Computed values

the gas-phase ligand exchange YCp3 + AlCl3 → YCp2Cl + AlCpCl2 by ωB97X-D3(BJ) → internuclear separation of the reacting Y–C bond in the first reactant 2.64 angstrom, Mayer bond index for the Y-C bond that reacts in the first reactant 1.49, atomic charge of Y in the first reactant from Hirshfeld population analysis 0.56 e, length of the reacting Al–Cl bond in the second reactant 2.07 angstrom, Mayer bond order of the reacting Al-Cl bond in the second reactant 1.27, aluminum partial charge in reactant 2 (Hirshfeld scheme) 0.54 e